Computed values

rhombohedral Au<sub>2</sub>AlSn in #166 was studied in r²SCAN, where its average volume of gold atoms by Bader partitioning equals 25.3 Å^3, its average volume of aluminum atoms by Bader partitioning equals 6.7 Å^3 and its average volume of tin atoms by Bader partitioning equals 21.1 Å^3.
Within r²SCAN+U+rVV10, CsTiI3 in C2/c is found to have an average volume of cesium atoms by Bader partitioning of 41.0 Å^3, an average volume of titanium atoms by Bader partitioning of 13.4 Å^3 and an average volume of iodine atoms by Bader partitioning of 48.2 Å^3.